Relaxed structures from a DFT study of the reaction GeCl3* + H* → GeCl2* + HCl(g) (elimination from an adsorbed fragment; the group's Cl leaves with the other site's H) at two bonded surface atoms (Ge-GeCl3 and Ge-H) on otherwise H-covered Ge(110)

They can include metastable forms and reference structures, such as a clean host or a free molecule. Learned potentials proposed many of the starting structures, and made any amorphous part.

A slab (Cl3Ge61H23), relaxed in r2SCAN+rVV10 with the first 24 atoms held:
87
Lattice="12.0007 0 0 0 11.3144 0 0 0 25" pbc="T T F"
H 0 0.889 6
H 4 0.889 6
H 8.001 0.889 6
H 2 3.354 6
H 6 3.354 6
H 10.001 3.354 6
H 0 6.546 6
H 4 6.546 6
H 8.001 6.546 6
H 2 9.011 6
H 6 9.011 6
H 10.001 9.011 6
Ge 0 0 7.257
Ge 4 0 7.257
Ge 8.001 0 7.257
Ge 2 4.243 7.257
Ge 6 4.243 7.257
Ge 10.001 4.243 7.257
Ge 0 5.657 7.257
Ge 4 5.657 7.257
Ge 8.001 5.657 7.257
Ge 2 9.9 7.257
Ge 6 9.9 7.257
Ge 10.001 9.9 7.257
Ge 0.001 1.416 9.235
Ge 4 1.413 9.24
Ge 7.999 1.416 9.236
Ge 2.003 2.828 9.235
Ge 5.997 2.828 9.235
Ge 10 2.826 9.234
Ge 0.002 7.073 9.235
Ge 4 7.071 9.249
Ge 7.999 7.073 9.235
Ge 2.001 8.484 9.233
Ge 6 8.484 9.233
Ge 10.001 8.483 9.235
Ge 2.002 4.242 11.227
Ge 5.997 4.242 11.227
Ge 10 4.248 11.218
Ge 0.001 5.658 11.225
Ge 7.999 5.658 11.225
Ge 2.001 9.897 11.221
Ge 5.999 9.897 11.221
Ge 10 9.894 11.228
Ge 4 11.313 11.235
Ge 8.001 11.312 11.224
Ge 11.999 11.313 11.225
Ge 4 5.66 11.26
Ge 4 1.388 13.248
Ge 8.008 1.424 13.207
Ge 11.992 1.424 13.208
Ge 2.006 2.817 13.208
Ge 5.994 2.817 13.207
Ge 10 2.843 13.208
Ge 8.003 7.063 13.222
Ge 11.997 7.063 13.222
Ge 1.98 8.497 13.222
Ge 6.02 8.497 13.222
Ge 10 8.484 13.225
Ge 4 7.11 13.261
Ge 8.012 0.008 15.18
Ge 11.989 0.009 15.181
Ge 1.973 4.226 15.196
Ge 6.027 4.225 15.195
Ge 10.001 4.254 15.193
Ge 4 5.593 15.204
Ge 8.005 5.642 15.201
Ge 11.997 5.643 15.202
Ge 1.965 9.92 15.191
Ge 6.035 9.92 15.19
Ge 10.001 9.927 15.189
Ge 4 11.259 15.229
H 8.013 0.904 16.432
H 11.988 0.905 16.432
H 1.993 3.305 16.425
H 6.009 3.305 16.424
H 10.001 3.348 16.437
H 0 6.543 16.447
H 7.999 6.542 16.447
H 1.871 8.994 16.41
H 6.13 8.995 16.41
H 10 9.04 16.448
H 4.001 0.847 16.475
Ge 3.999 6.445 17.548
Cl 4.003 8.515 18.181
Cl 2.278 5.625 18.576
Cl 5.716 5.62 18.577

A slab (Cl2Ge61H22), relaxed in r2SCAN+rVV10 with the first 24 atoms held:
85
Lattice="12.0007 0 0 0 11.3144 0 0 0 25" pbc="T T F"
H 0 0.889 6
H 4 0.889 6
H 8.001 0.889 6
H 2 3.354 6
H 6 3.354 6
H 10.001 3.354 6
H 0 6.546 6
H 4 6.546 6
H 8.001 6.546 6
H 2 9.011 6
H 6 9.011 6
H 10.001 9.011 6
Ge 0 0 7.257
Ge 4 0 7.257
Ge 8.001 0 7.257
Ge 2 4.243 7.257
Ge 6 4.243 7.257
Ge 10.001 4.243 7.257
Ge 0 5.657 7.257
Ge 4 5.657 7.257
Ge 8.001 5.657 7.257
Ge 2 9.9 7.257
Ge 6 9.9 7.257
Ge 10.001 9.9 7.257
Ge 0.004 1.419 9.232
Ge 3.995 1.422 9.234
Ge 8.002 1.418 9.239
Ge 1.998 2.835 9.25
Ge 5.999 2.825 9.237
Ge 10.003 2.826 9.235
Ge 3.998 7.069 9.236
Ge 8.004 7.078 9.23
Ge 11.998 7.06 9.246
Ge 1.997 8.483 9.231
Ge 5.997 8.482 9.229
Ge 10.008 8.494 9.245
Ge 0.019 0.038 11.243
Ge 3.985 0.028 11.243
Ge 8.009 0.005 11.241
Ge 5.999 4.231 11.235
Ge 9.99 4.223 11.234
Ge 0 5.641 11.24
Ge 3.986 5.634 11.215
Ge 8.001 5.647 11.203
Ge 1.998 9.909 11.208
Ge 5.992 9.935 11.196
Ge 10.023 9.917 11.24
Ge 1.996 4.213 11.275
Ge 6.001 8.448 13.14
Ge 0.039 1.482 13.229
Ge 3.962 1.451 13.244
Ge 9.999 2.821 13.247
Ge 0.009 7.028 13.244
Ge 3.982 7.067 13.193
Ge 8.024 7.068 13.176
Ge 1.978 8.48 13.176
Ge 10.024 8.472 13.208
Ge 7.98 1.391 13.259
Ge 5.992 2.83 13.251
Ge 2.018 2.973 13.405
Ge 8.067 5.662 15.149
Ge 1.915 9.905 15.139
Ge 5.923 9.897 15.073
Ge 11.962 0.022 15.164
Ge 6.039 4.315 15.196
Ge 10.065 4.285 15.187
Ge 0.122 5.606 15.23
Ge 3.942 5.596 15.157
Ge 10.012 9.882 15.193
Ge 3.922 11.274 15.204
Ge 7.984 11.218 15.251
Ge 2.008 4.052 15.717
H 8.106 6.619 16.349
H 5.588 8.584 16.29
H 9.982 3.385 16.436
H 11.921 6.579 16.416
H 1.843 8.994 16.367
H 4 0.801 16.489
H 7.921 0.777 16.517
H 11.989 0.866 16.451
H 6.02 3.428 16.454
H 10.065 9.002 16.454
Ge 4.708 7.209 16.965
Cl 6.131 6.335 18.348
Cl 3.423 8.266 18.352

A slab (Cl2Ge61H22), relaxed in r2SCAN+rVV10 with the first 24 atoms held:
85
Lattice="12.0007 0 0 0 11.3144 0 0 0 25" pbc="T T F"
H 0 0.889 6
H 4 0.889 6
H 8.001 0.889 6
H 2 3.354 6
H 6 3.354 6
H 10.001 3.354 6
H 0 6.546 6
H 4 6.546 6
H 8.001 6.546 6
H 2 9.011 6
H 6 9.011 6
H 10.001 9.011 6
Ge 0 0 7.257
Ge 4 0 7.257
Ge 8.001 0 7.257
Ge 2 4.243 7.257
Ge 6 4.243 7.257
Ge 10.001 4.243 7.257
Ge 0 5.657 7.257
Ge 4 5.657 7.257
Ge 8.001 5.657 7.257
Ge 2 9.9 7.257
Ge 6 9.9 7.257
Ge 10.001 9.9 7.257
Ge -0.001 1.416 9.238
Ge 3.996 1.414 9.237
Ge 8.001 1.41 9.239
Ge 1.998 2.828 9.246
Ge 6 2.821 9.229
Ge 9.999 2.827 9.237
Ge 0 7.066 9.239
Ge 4 7.08 9.224
Ge 8.004 7.076 9.237
Ge 1.995 8.486 9.235
Ge 6.002 8.487 9.237
Ge 10.009 8.491 9.242
Ge 0.011 0.026 11.247
Ge 3.989 0.004 11.231
Ge 6.003 4.239 11.215
Ge 10.003 4.234 11.232
Ge 3.993 5.645 11.194
Ge 0.001 5.655 11.232
Ge 8.004 5.653 11.222
Ge 1.992 9.901 11.227
Ge 5.989 9.896 11.235
Ge 10.012 9.899 11.246
Ge 8.001 11.3 11.229
Ge 1.995 4.231 11.257
Ge 3.981 1.427 13.221
Ge 8.014 1.393 13.221
Ge 0.029 1.455 13.249
Ge 6.006 2.797 13.186
Ge 10 2.829 13.234
Ge 11.995 7.027 13.248
Ge 3.973 7.081 13.18
Ge 7.999 7.063 13.216
Ge 1.966 8.482 13.216
Ge 5.999 8.468 13.227
Ge 10.011 8.467 13.23
Ge 2.038 2.923 13.336
Ge 3.83 5.376 14.927
Ge 5.991 4.242 15.154
Ge 10.005 4.268 15.195
Ge 0.069 5.575 15.21
Ge 7.99 5.635 15.184
Ge 2 9.918 15.183
Ge 5.983 9.904 15.193
Ge 10.006 9.903 15.197
Ge 3.997 11.305 15.185
Ge 7.999 11.277 15.198
Ge 11.999 11.304 15.199
Ge 1.914 3.954 15.683
H 4 0.872 16.447
H 5.926 3.342 16.4
H 9.963 3.35 16.433
H 7.948 6.526 16.437
H 11.91 6.528 16.414
H 2.012 9.021 16.436
H 0.001 0.856 16.471
H 7.984 0.859 16.45
H 5.954 9.004 16.453
H 10.016 9.018 16.457
Ge 3.984 6.587 17.183
Cl 2.248 6.826 18.459
Cl 5.444 5.768 18.565

A slab (Cl2Ge61H22), relaxed in r2SCAN+rVV10 with the first 24 atoms held:
85
Lattice="12.0007 0 0 0 11.3144 0 0 0 25" pbc="T T F"
H 0 0.889 6
H 4 0.889 6
H 8.001 0.889 6
H 2 3.354 6
H 6 3.354 6
H 10.001 3.354 6
H 0 6.546 6
H 4 6.546 6
H 8.001 6.546 6
H 2 9.011 6
H 6 9.011 6
H 10.001 9.011 6
Ge 0 0 7.257
Ge 4 0 7.257
Ge 8.001 0 7.257
Ge 2 4.243 7.257
Ge 6 4.243 7.257
Ge 10.001 4.243 7.257
Ge 0 5.657 7.257
Ge 4 5.657 7.257
Ge 8.001 5.657 7.257
Ge 2 9.9 7.257
Ge 6 9.9 7.257
Ge 10.001 9.9 7.257
Ge 0 1.418 9.237
Ge 4 1.416 9.237
Ge 8 1.422 9.232
Ge 2.002 2.83 9.243
Ge 5.997 2.831 9.233
Ge 10.001 2.829 9.234
Ge 0.003 7.071 9.232
Ge 3.999 7.066 9.25
Ge 8 7.071 9.235
Ge 2.002 8.482 9.235
Ge 5.999 8.481 9.234
Ge 10 8.479 9.232
Ge 8.005 0.004 11.216
Ge 2.002 4.245 11.247
Ge 6 4.243 11.225
Ge 9.998 4.243 11.225
Ge 7.999 5.659 11.228
Ge 11.999 5.658 11.224
Ge 2 9.899 11.222
Ge 6.007 9.907 11.214
Ge 9.996 9.897 11.217
Ge 4 11.31 11.223
Ge 11.997 11.307 11.22
Ge 4.004 5.666 11.268
Ge 4.014 1.395 13.225
Ge 8 1.402 13.217
Ge 11.974 1.389 13.224
Ge 1.988 2.768 13.221
Ge 6.004 2.816 13.201
Ge 9.993 2.823 13.213
Ge 8.002 7.069 13.224
Ge 11.995 7.091 13.199
Ge 1.996 8.507 13.226
Ge 6.024 8.512 13.214
Ge 9.991 8.496 13.217
Ge 4.016 7.125 13.253
Ge 2.058 4.425 15.014
Ge 5.96 4.258 15.146
Ge 9.99 4.247 15.185
Ge 7.98 5.621 15.185
Ge 11.964 5.664 15.172
Ge 1.997 9.921 15.206
Ge 6.009 9.917 15.199
Ge 9.998 9.909 15.202
Ge 4.005 11.292 15.205
Ge 8.006 11.302 15.202
Ge 11.994 11.295 15.209
Ge 4.052 5.785 15.306
H 4.017 0.885 16.447
H 8.013 0.896 16.445
H 11.985 0.901 16.444
H 5.981 3.366 16.406
H 10.012 3.36 16.443
H 7.978 6.513 16.442
H 11.995 6.547 16.425
H 1.996 9.007 16.442
H 6.012 8.995 16.435
H 9.989 8.998 16.444
Cl 2.293 3.504 17.151
Ge 3.788 5.553 17.876
Cl 2.125 6.926 18.356

A slab (Cl2Ge61H22), relaxed in r2SCAN+rVV10 with the first 24 atoms held:
85
Lattice="12.0007 0 0 0 11.3144 0 0 0 25" pbc="T T F"
H 0 0.889 6
H 4 0.889 6
H 8.001 0.889 6
H 2 3.354 6
H 6 3.354 6
H 10.001 3.354 6
H 0 6.546 6
H 4 6.546 6
H 8.001 6.546 6
H 2 9.011 6
H 6 9.011 6
H 10.001 9.011 6
Ge 0 0 7.257
Ge 4 0 7.257
Ge 8.001 0 7.257
Ge 2 4.243 7.257
Ge 6 4.243 7.257
Ge 10.001 4.243 7.257
Ge 0 5.657 7.257
Ge 4 5.657 7.257
Ge 8.001 5.657 7.257
Ge 2 9.9 7.257
Ge 6 9.9 7.257
Ge 10.001 9.9 7.257
Ge 4.008 1.412 9.24
Ge 7.994 1.411 9.241
Ge 11.996 1.415 9.234
Ge 2.002 2.815 9.228
Ge 5.999 2.833 9.239
Ge 9.996 2.826 9.235
Ge 0.002 7.079 9.23
Ge 4.003 7.075 9.243
Ge 8 7.073 9.236
Ge 2.004 8.487 9.236
Ge 6.003 8.486 9.236
Ge 9.998 8.488 9.239
Ge 0.005 0.005 11.227
Ge 4.012 0.003 11.238
Ge 7.994 0.004 11.244
Ge 5.998 4.242 11.235
Ge 2.01 4.261 11.203
Ge 9.994 4.251 11.218
Ge 7.995 5.665 11.229
Ge 11.997 5.662 11.22
Ge 2.009 9.907 11.221
Ge 5.995 9.882 11.238
Ge 9.999 9.909 11.228
Ge 4.009 5.671 11.255
Ge 7.993 1.434 13.231
Ge 11.985 1.428 13.215
Ge 2.029 2.788 13.2
Ge 9.999 2.845 13.21
Ge 7.997 7.06 13.233
Ge 11.995 7.112 13.183
Ge 1.999 8.508 13.221
Ge 5.996 8.474 13.246
Ge 9.974 8.504 13.227
Ge 4.043 1.387 13.255
Ge 6 2.866 13.25
Ge 3.965 7.05 13.291
Ge 2.151 4.56 14.841
Ge 7.994 0.002 15.196
Ge 11.995 0.006 15.183
Ge 5.983 4.296 15.232
Ge 10.014 4.266 15.184
Ge 8.013 5.649 15.218
Ge 0.02 5.653 15.166
Ge 1.973 9.919 15.199
Ge 6.022 9.895 15.22
Ge 9.995 9.938 15.197
Ge 4.004 11.259 15.239
Ge 4.08 5.85 15.534
H 7.996 0.894 16.45
H 11.991 0.924 16.42
H 6.056 3.337 16.432
H 10.061 3.376 16.438
H 0.11 6.561 16.406
H 8.062 6.574 16.441
H 1.893 8.995 16.419
H 10.007 9.04 16.447
H 3.996 0.871 16.468
H 6.095 8.986 16.451
Ge 3.737 6.438 18.164
Cl 3.998 8.668 18.268
Cl 5.881 5.846 18.517
